Calculated properties

Crystal  Space group  Method  Result
Sc5TiRu6  Cmmm  r²SCAN  interband ε2 (0.5 eV) 26; interband ε2 (0.75 eV) 14; interband ε2 (1 eV) 5.3; interband ε2 (1.25 eV) 3.0; interband ε2 (1.5 eV) 6.1; interband ε2 (2 eV) 13
rhombohedral Mg₄Pt₂AgAu  R3̄m  r²SCAN  interband ε2 (3 eV) 5.7; interband ε2 (5 eV) 2.6
orthorhombic LiRuO₄  Cmcm  r²SCAN  interband ε2 (3 eV) 4.6; interband ε2 (5 eV) 2.7
monoclinic YMg₉Pd₃  C2/m  r²SCAN  interband ε2 (3 eV) 8.5; interband ε2 (5 eV) 3.3